DFT results

With hybrid DFT (HSE06), we obtain for Fe on Ga's site with added H near the interface of SiO2 on the polar faces of GaN (3.2 Å into the GaN from interface 1, the Ga face, (0001), of GaN against SiO2) (remark: one site in one model; its depth differs with its charge; this method missed its lab check) an isotropic 57Fe hyperfine splitting constant of the atom bearing the most spin density, in the 0 charge state of -23.8 MHz.